orthorhombic Ga₄La₃Na (Pmmn) | r2SCAN+rVV10 | volume 27.4 Å³ per atom